Ti [P63/mmc], open step along [1-100] on the (0001) surface, unreconstructed, one layer high, from the vicinal (1 1 -2 11) surface with terraces 8.0 Å wide, mean of two alternating steps, mean over the Ti atoms with 9 neighbours within 3.41 Å | DFT (PBEsol) | outward displacement from the bulk site (normal to the vicinal surface) -0.01 Å | mean change in its bond lengths from the bulk -0.1 % | centre of its occupied d states (relative to the Fermi level) -1.09 eV